V₂PbO₇ (space group Pa3̄) by r2SCAN => net magnetic moment μ 0.00 μ_B/atom
Mg₈Cu₂S₉ (space group P3̄1m) by r2SCAN+rVV10 => net magnetic moment μ 0.00 μ_B/atom
Zn₃CuMg₂ (space group R3̄m) by r2SCAN => net magnetic moment μ 0.00 μ_B/atom
AlMoS3 (space group R-3) by r2SCAN => net magnetic moment μ 0.00 μ_B/atom
Y₄ON₃ (space group Pm3̄m) by r2SCAN => net magnetic moment μ 0.00 μ_B/atom
Pd₂₀NiMn₅I₂ (space group P4mm) by r2SCAN (remark: the magnetic order is undecided) => net magnetic moment μ 0.28 μ_B/atom
Pd₂V₄C₃ (space group R3̄m) by r2SCAN => net magnetic moment μ 0.00 μ_B/atom
Au₄Pd₅Ti (space group Cmmm) by r2SCAN => net magnetic moment μ 0.00 μ_B/atom